Formula	Case	Method	Remark	Result
beta-trisilicon tetranitride	carbon-for-silicon substitution complexed with a hydrogen interstitial defect, charge +1, C1 symmetry, local vibrational mode: the highest of 5, mainly a stretch of N-H	PBEsol at r2SCAN's lattice	-	harmonic frequency ω 3346 1/cm
Si(110):H	band of the Si-H stretch of SiH bonded to Ge and two Si (one mode per cell) at the reacting site before the step H* + H* → H2(g) (at two bonded surface atoms (Ge-H and Ge-H)), 1.3 nm² surface cell	DFT (PBEsol)	-	harmonic frequency ω 2087 1/cm
AlN(10-10), with one NH2 on each top Al and one H on each top N	band of the N-H stretch of hydrogen-bonded NH2 bonded to Al (one mode per cell) at the reacting site after the step N-H* + SiMe3(NMe2) → N-SiMe3* + HNMe2, 0.9 nm² cell	rev-vdW-DF2	the product may have lower forms	harmonic frequency ω 3322 1/cm
gaseous IrOF⁺	doublet, cation of: fluorooxoiridium	ωB97X-D3(BJ)	-	mode 1 harmonic frequency (3 modes sorted low to high) 66 1/cm; mode 2 harmonic frequency (3 modes sorted low to high) 818 1/cm; mode 3 harmonic frequency (3 modes sorted low to high) 1192 1/cm
low quartz (silicon(IV) oxide)	magnesium-for-silicon substitution complexed with a phosphorus-for-silicon substitution, charge -1, C1 symmetry, local vibrational mode: the 2nd highest of 2, mainly a stretch of O-P, in a phonon gap	HSE06 at r2SCAN's lattice	its lab check passed, but had no case like this	harmonic frequency ω 1038 1/cm
bare GaAs(110)	band of the Ga-Cl stretch of Cl bonded to Ga (one mode per cell) at the reacting site after the step HfCl4 → HfCl3* + Cl*, 1.4 nm² surface cell	DFT (PBEsol)	the product may have lower forms	harmonic frequency ω 354 1/cm
hydroxyl-terminated monoclinic HfO2(-111) with 2.3 terminal and 2.3 bridged OH per nm²	band of the bend of OH bonded to two Hf (the lower in wavenumber of 2 such; 3 modes per cell), 1.3 nm² surface cell	rev-vdW-DF2	such values missed their lab check in r2SCAN+rVV10	mean harmonic wavenumber weighted by IR intensity 948 1/cm
H-saturated Ge(100)-2×1 (two H per dimer, one on each Ge)	band of the antisymmetric Hf-Cl stretch of Cl bonded to Hf (2 modes per cell) at the reacting site after the step Ge-H* + HfCl4 → Ge-HfCl3* + HCl, 1.3 nm² surface cell	rev-vdW-DF2	the product may have lower forms	mean harmonic wavenumber weighted by IR intensity 384 1/cm